H diffusion along the coincidence interface of Mo(110) with bcc Ta(110), matched at 9:8 surface cells, rotated by 19.5°, Ta strained by 1.1% and 1.1% | RPBE (remark: the same calculation in r2SCAN missed its lab check; an idealized interface; the defect probably lies lower away from the interface; an atom of the conductor has entered the other material) | energy change on segregation from the lowest-energy site in bulk Mo (negative if energetically favourable): -0.37 eV
bcc Mo Σ9 (221)[11̄0] symmetrical tilt grain boundary containing Ti, 1.12 solute atoms per nm² | DFT (PBEsol) (remark: the same calculation in r2SCAN missed its lab check) | segregation energy at the most favorable segregation site, referenced to the lowest-energy bulk Mo site (negative means segregation is favorable): -0.21 eV
Re diffusion along the coincidence interface of Mo(110) with β-Si3N4(0001), matched at 15:2 surface cells, rotated by 19.5°, Si3N4 strained by 3.6% and 1.5% | DFT (r2SCAN) (remark: this method missed its lab check; an idealized interface) | energy change on segregation from the lowest-energy site in bulk Mo (negative if energetically favourable): -0.45 eV
Ti diffusion along the coincidence interface of Mo(001) with TiN(001), matched at 8:9 surface cells, rotated by 45°, TiN strained by -0.7% and -0.7% | RPBE (remark: the same calculation in r2SCAN missed its lab check; an idealized interface) | energy change on segregation from the lowest-energy site in bulk Mo (negative if energetically favourable): -0.26 eV